Simulation summary

| Crystal | Space group | Theory | Remark | Energy measured from that of the C2 ordering with an unlike-pair fraction of 38% [meV atom⁻¹] |
|---|---|---|---|---|
| Hg3STe2 | P1 | MS0 | doubtful: it includes the strain energy of another functional's geometry | 4.732 |